* NbCrSi3C5 in P3m1, No. 156: SevenNet-l3i5 (machine-learned potential) (remark: without LO-TO splitting) highest optical phonon frequency at Γ 856 1/cm
* Ca2IrZnC in P4/mmm, No. 123, under 10 GPa: DFT (r2SCAN) change in cell volume -10.66 %
* K2MnFCl4 in P4/mmm, No. 123: SevenNet-0 (machine-learned potential) bulk modulus B0 19 GPa
* Sc5IrIn4 in P4/mmm, No. 123: MACE-MPA-0 (machine-learned potential) lowest Γ-point phonon frequency excluding acoustic modes (imaginary reported as negative) 42.11 1/cm
* C6H6Se4 in P2_1, No. 4, under 2 GPa: DD-r²SCANH+SOC computed minimum vertical band gap 1.899 eV
* AuGeSb in F-43m, No. 216, uniaxial strain ∥ [110]: +3%, transverse dimensions constant: hybrid DFT (HSE06) D(E) averaged from about 0.2 eV below to about 0.2 eV above EF 0.202 states/eV per atom, average band velocity magnitude at EF 8.932 10⁵ m/s
* Au2CoSn in P4/mmm, No. 123: RPA@PBEsol (remark: doubtful: it includes the strain energy of another functional's geometry) enthalpy of formation 0.13 eV atom⁻¹
* Fe5Co3NiPd in Cm, No. 8, under uniaxial strain of +1.5% in the [010] direction: DFT (PBEsol) volume 11.5 A^3/atom